Simulation summary

DFT-HSE06 predicts that RhCoAl₂ (110) (Fm3̄m) (12.3 Å film) (remark: doubtful: it includes the strain energy of another functional's geometry) has an E_surf of 2.2 J/m^2.
DFT-HSE06 gives W₂Si (010) (Fddd) (4.2 Å film) (remark: doubtful: it includes the strain energy of another functional's geometry) an E_surf of 2.6 J/m^2.
HSE03 predicts that Ti₃Ag (100) (P4/nmm) (4.3 Å film) (remark: doubtful: it includes the strain energy of another functional's geometry) has an E_surf of 1.8 J/m^2.
DFT-PBEsol gives WPt₄ (110) (I4/m) (13.2 Å film) an E_surf of 2.6 J/m^2.